AlMe2Cl adsorbed on θ-TaN(0001), with a full layer of NH in the places of the next N, coverage 1.12 per nm², intact; r2SCAN+rVV10 (remark: an idealized termination); q_ads (Bader, net): 0.03 e; work function shift upon adsorption: 1.91 eV
a-InGaZnO (In:Ga:Zn = 1:1:4), O atom (bonded to 1 Ga and 2 Zn at 1.79 to 1.95 Å), no defects, quench #4; r2SCAN (remark: such values missed their lab check; a learned potential made the glass; the sign means little, as η is near 1); ¹⁷O quadrupole coupling C_Q (eQV_zz/h): 3.78 MHz; η (EFG): 0.96
RuAl(110) with 1.0 Cl per nm² on its terrace, etch step *AlCl + *Cl → AlCl2(g) (the Al is an adatom, and takes Cl from the terrace), 1.00 nm² cell; r2SCAN+rVV10 (remark: r2SCAN+rVV10's magnetism here may be an artefact); Al-Cl separation at the saddle point (bond formed in the reaction): 2.42 Å; interatomic Al-Cl distance in the activated complex (bond cleaved by the reaction): 2.66 Å; r‡(Ru-Cl), shorter of two cleaved bonds: 2.73 Å; Ru–Cl distance at the saddle point, longer of two bonds broken by the reaction: 3.15 Å; lower bound on ν‡, the imaginary frequency at the saddle point: 43 cm^-1
Ti(HBr)(NH₂)Br₂* on N/Ti-terminated TiN(100); optB88-vdW//rev-vdW-DF2 (remark: the same calculation in rev-vdW-DF2 missed its lab check); formation energy (reference phases: Ti(s), HBr(g), NH₃(g), H₂(g)): -6.31 eV
the gas-phase reaction MoOF4 + Si(NH2)(OSiH3)3 → Mo(NHSi(OSiH3)3)(OH)F4, second reactant: a molecular model of an amino group on oxide; surface modeled: silicon oxynitride; ωB97X-D3(BJ); S(TS) − S(separated reactants) at 298 K and 1 bar on the singlet spin surface: -207.4 J/(mol K); vibrational zero-point component of Δ‡H on the singlet PES referenced to the separated reactants: -3.1 kJ/mol
a-InGaZnO₄ (low density, 5.24 g/cc), O atom (bonded to 1 In and 2 Ga; 3.05 Å from the defect) at interstitial H (charge -1; as H on metal; nearest metals Zn at 1.7 Å, Zn at 1.8 Å, In at 3.1 Å, In at 3.4 Å and Zn at 3.7 Å); HSE06 on r2SCAN geometries (remark: such values missed their lab check; a learned potential made the glass; the structure isn't a minimum in HSE06; usually not the lowest form at this charge; includes a lasting rearrangement of the glass); ¹⁷O quadrupole coupling C_Q (eQV_zz/h): 5.33 MHz
orthorhombic TiSi₂ (space group Fddd, #70), nickel on the titanium sublattice at the (001) stacking fault, shift vector 1/4[110], axes chosen so that b is shortest, a intermediate and c longest; PBEsol on r2SCAN geometries (remark: not checked against measurements); segregation energy at the site closest to the fault plane (negative = bound): -0.149 eV; ΔE_seg (most favorable site near the fault, negative = segregation favored): -0.165 eV
third intermediate in the aqueous cleavage of the Si-N bond of Si(NH2)2-NH in the ring Si(NH2)2NH(SiH2NH)2 (a cluster model of silicon nitride) by F⁻, 3 further explicit waters, etchant at 1 mol/L, associative path; at this point: adduct; ωB97M-V/SMD//B3LYP-D4; Wiberg index of the scissile Si–N bond to the leaving group: 0.40; IAO partial charge of the central Si: 1.75 e; IAO charge on the leaving N: -0.97 e; Wiberg index of the Si–F bond just formed: 0.47
a-In-Ga-O (cation ratio In:Ga = 3:1), In atom (bonded to 6 O; 3.49 Å from the defect) at interstitial H (charge -1; as H on metal; nearest metals In at 1.8 Å, In at 1.9 Å, Ga at 2.8 Å, Ga at 3.2 Å and In at 3.5 Å); r2SCAN (remark: such values missed their lab check, which had only other elements; a learned potential made the glass; usually not the lowest form at this charge; the sign means little, as η is near 1); ¹¹⁵In C_Q: -234 MHz; η (EFG): 0.98
wurtzite AlN (space group P63mc), C on N's site next to interstitial H, charge -1, spin 1/2, about Cs symmetry, nucleus: Al with 4 N at 1.90 to 1.93 Å and 1 H at 2.10 Å, 2.1 Å from the atom with the most spin, mean of 2 alike; HSE06 (remark: this charge is never the stable one; the isotropic part lacks core polarization); aluminum-27 A-tensor principal value closest to zero: -5.31 MHz; aluminum-27 A-tensor principal value ranked second by magnitude: -15.4 MHz; largest-magnitude principal value of the ²⁷Al hyperfine tensor: -15.5 MHz
hexagonal Os (space group P6₃/mmc, #194), freestanding (101̄0) thin film (t = 1.19 nm), conduction along [0001] at 300 K, 10 layers of atoms, each face ending in Os and cut 0.79 Å above the layer beneath; r2SCAN (remark: not checked against measurements; magnetic here, unlike the bulk, perhaps spuriously; functionals differ widely on its moments); ballistic Landauer conductance per width: 15.6 G₀/nm; conductance per unit cross-section in the ballistic limit: 1.02 ×10¹⁵ S/m²; specific ballistic conductance (G/A) divided by its bulk value: 0.711; electrical conductivity normalized to the bulk value for the same constant relaxation time: 0.455; percentage of ballistic conductance carried by majority-spin electrons: 53 %
(101) surface of anatase TiO₂, initially clean, following adsorption of 1.7 HF nm⁻², reaction HF(g) → HF(surface, split or whole), 1.16 nm^2 surface supercell; HSE06//r2SCAN+rVV10 (remark: not checked against measurements); coverage-averaged reaction energy, 0 → this coverage: -1.13 eV; mean differential reaction energy over the coverage step from 0.9 per nm² to this coverage: -1.29 eV
fluorinated rutile SnO2(110), with 4.7 terminal F and 4.7 bridging F per nm², band of the Sn-F stretch of F bonded to Sn (6 modes per cell), supercell cross-section 1.3 nm²; r2SCAN+rVV10 (remark: such values missed their lab check in r2SCAN+rVV10); intensity-weighted centroid of the harmonic frequencies: 659 cm^-1
PtSbS (space group P213), r2SCAN structure; PBEsol + Boltzmann transport with a constant relaxation time (remark: the same calculation in r2SCAN missed its lab check on Hall coefficients for a constant mean free path; the mean Hall coefficient's sign depends on the scattering that is assumed); ordinary low-field Hall coefficient RH at 295 K (negative for electrons): -8.00 ×10⁻¹⁰ m³/C
Mo(110), with half a layer of O in threefold hollows (2×1), Cl atom (in AlCl2; bonded to Al; Cl-Al 2.12 Å) of reacted AlCl3 (split into AlCl2 (on O) and Cl (on Mo)), coverage 0.89 per nm²; r2SCAN ΔSCF on r2SCAN+rVV10 geometries (remark: its lab check passed, but had no case like this; other products may be lower); Fermi-referenced Cl 2p3/2 XPS binding energy calibrated to a single measured peak: 198.97 eV
Cu single atom on pristine 1H-phase MoTe₂ monolayer, free-standing, at its most stable site; r2SCAN+rVV10; out-of-plane distance from the centre plane of the sheet: 0.74 Å; QB(Cu): -0.14 e; Hirshfeld magnetic moment of Cu: 0.06 μB; total magnetic moment: 1 μB; shortest Cu-Mo distance: 2.44 Å; shortest Cu-Te distance: 2.45 Å
a-Ga-Zn-O (cation ratio Ga:Zn = 1:1), O atom (bonded to 3 Ga; 3.85 Å from the defect) at interstitial H (charge -1; as H on metal; nearest metals Ga at 1.6 Å, Ga at 2.2 Å, Ga at 3.0 Å, Zn at 3.1 Å and Zn at 3.3 Å); HSE06 on r2SCAN geometries (remark: such values missed their lab check; a learned potential made the glass; usually not the lowest form at this charge); ¹⁷O quadrupole coupling C_Q (eQV_zz/h): 6.03 MHz
polar Pca2₁ phase of ZrO₂ with 6.25 cat.% Al and 6.25 cat.% Ta, (001) layer strained biaxially by 0%, random alloy modelled by a single Zr₂₈Al₂Ta₂O₆₄ SQS, no domain walls, long axis as 1 and polarization direction as 3, fluorite taken as the nonpolar reference; r2SCAN+rVV10 (remark: not checked against measurements); stress-form piezoelectric constant (e33): -1.79 C m⁻²; stress-form piezoelectric constant (e31): -2.45 C m⁻²; stress-form piezoelectric constant (e32): -2.18 C m⁻²; stress-form piezoelectric constant (e15): -0.36 C m⁻²; stress-form piezoelectric constant (e24): 0.82 C m⁻²
Si-doped wurtzite ZnO with Si on 4.17% of cation sites and charge-compensating vacancies on 4.17% of cation sites, zero pressure, one Zn₄₄Si₂O₄₈ SQS; r2SCAN+rVV10; mean in-plane Born effective charge of Zn (plane normal to c): 2.07 e; average Born effective charge of Zn, ∥ c: 2.12 e; mean in-plane Born effective charge of Si (plane normal to c): 3.16 e; average Born effective charge of Si, ∥ c: 3.25 e; mean in-plane Born effective charge of O (plane normal to c): -2.03 e; average Born effective charge of O, ∥ c: -2.08 e
tetragonal CuAl₂ (space group I4/mcm, #140), interstitial F (Fᵢ) diffusion, along [001], the fastest diffusion direction; r2SCAN+rVV10 + harmonic transition-state theory on rescaled r2SCAN geometries and vibrations (remark: not checked against measurements); log₁₀ D (D in m²/s) at 100 °C: -9.8; log₁₀ D (D in m²/s) at 400 °C: -8.2; log₁₀ D (D in m²/s) at 800 °C: -7.4; Arrhenius activation energy Ea of diffusion at 400 °C: 0.27 eV; log₁₀[D₀/(m² s⁻¹)] at 400 °C: -6.1
isolated neutral O–W atom pair, lowest electronic state found, head-on collision, vs. center-of-mass energy; scalar-relativistic MP2 (remark: not checked against measurements; lacks spin-orbit coupling, which matters here); distance of closest approach at 1 eV: 1.284 Å; distance of closest approach at 3 eV: 1.255 Å; distance of closest approach at 10 eV: 1.180 Å; distance of closest approach at 30 eV: 1.053 Å; distance of closest approach at 100 eV: 0.861 Å
monolayer WS2 on a polar monolayer of CuInP2S6, 2×2 on 1×1 cells, the polar layer strained to fit, the polar layer's dipole towards WS2, which lies on its side with the Cu; optB86b-vdW (remark: not checked against measurements); ΔEv (WS₂ edge minus polar-layer edge): 0.252 eV; Ev of WS₂ (vacuum level below the polar layer set to zero): -6.306 eV; ΔEC (WS₂ − polar layer): 0.783 eV; conduction band edge Ec of WS₂ with respect to the vacuum level beneath the polar layer: -4.410 eV
a free-standing (001) film of 6 cation layers cut from monoclinic (P21/c) Hf0.5Zr0.5O2, Hf and Zr in alternate planes, with 1 × (3 O replaced by 2 N) on each face per 27 Å² cell; one-shot HSE06 on r2SCAN+rVV10 orbitals and geometries (remark: not checked against measurements); E_surf (mean of both faces, relative to the crystal and free NH3 and H2O at 0 K): 4.62 J/m²; relative energy (references: monoclinic P21/c bulk, free NH₃ and free H₂O, 0 K): 1278.0 meV per cation; parent bulk phase energy with the monoclinic (P21/c) bulk set to zero: 0.1 meV per cation; ΔE_rxn for the bare film reacting with NH₃ to release H₂O, per 3 O exchanged for 2 N (negative = exothermic): 5.105 eV; ionisation energy change ΔIE from the bare film (bulk band-edge reference, two-face average): 0.31 eV
gas-phase reaction HfCl3(OiPr) → HfCl3(OH) + propene; CCSD(T)//PBE0-D3(BJ) (remark: not checked against measurements); ΔH‡ (298 K), one step: 240.6 kJ/mol